Computed values

monoclinic As2TeSe2 (P21/c) was studied in diffusion Monte Carlo on cohesion (with LDA's fixed nodes, against r2SCAN), where its change in cohesive energy on going from DFT to diffusion QMC equals -0.02 eV atom⁻¹.
orthorhombic YAlSi (Cmcm) was studied in r2SCAN, where its magnetic moment per atom equals 0.0 μB/atom.
Measurements on Ti2O3 (R-3c) find a work function of 3.9 eV (single crystal, (10-12) face, UHV cleaved). Within r2SCAN, a (11-20) slab of tistarite (Ti2O3) is found to have a WF of 3.7 eV.
orthorhombic Ti3CAs (Cmcm) was studied in r2SCAN, where its bulk modulus equals 173 GPa.
Within G0W0 from HSE06 (with r2SCAN's spin-orbit coupling added), rhombohedral Sb2TeI (R-3m) (start: HSE06) is found to have a smallest direct quasiparticle gap from G0W0 on top of HSE06, including SOC of 0.39 eV and a G0W0+SOC offset of the lowest direct gap above the band gap (HSE06 starting point) of 0.00 eV.
monoclinic Ca2Al7 (C2/m) was studied in r2SCAN, where its E_form equals -0.2 eV atom⁻¹.
Within r2SCAN+U, quadruple perovskite NdCu3Fe4O12 is found to have a spin-spiral stabilization energy relative to the most stable collinear configuration of 0.0 meV per magnetic atom, a proportion of the spin-twist energy penalty cancelled by competing interactions of 15 %, a deviation from collinearity of the nearest mutually rotated spins in the spin spiral of 0.00 ° and a magnitude of the spin-spiral wave vector q of 0 ° per nm.
Measurements on Sr2SiO4 (P21/c) find a formation enthalpy of -2329 kJ/mol (monoclinic). beta-Sr2SiO4 (P21/c) was studied in the RPA on formation and cohesion (on r2SCAN's orbitals), where its atomisation energy per atom within the random phase approximation (RPA) equals 5.82 eV atom⁻¹ and its energy of formation from the elements within the RPA equals -3.34 eV atom⁻¹.
The (013) surface of Co2Ge (Pnma) was studied in r2SCAN, where its surface formation energy equals 1.4 J/m².
Within r2SCAN, monoclinic InAl3N4 (Cm) is found to have an E_form of -1.2 eV atom⁻¹.
Within r2SCAN, monoclinic CoAuSe4 (P2/m) is found to have an E_form of -0.2 eV atom⁻¹.
Within HSE06, orthorhombic RbNa2AuO2 (Pnnm) is found to have a calculated band gap Eg of 3.5 eV.
monoclinic Cu2ZnSiSeS3 (Cm) was studied in r2SCAN, where its magnetic moment per atom equals 0.0 μB/atom.
Within the RPA on a reaction (on r2SCAN's orbitals, with some energies from r2SCAN+rVV10), orthorhombic InGaSeS2 (Cmc21) (remark: with the correction of another form of a product) is found to have a RPA-calculated energy liberated on incorporation of O2 of 4.55 eV per molecule.
Within r2SCAN, CuAuSn (I4/mmm) is found to have a relative mass increase Δm/m0 for the first S uptake step of 2.8 %.
Within r2SCAN, rhombohedral Ca3Ni7C2 (R-3m) is found to have an E_form of -0.1 eV atom⁻¹.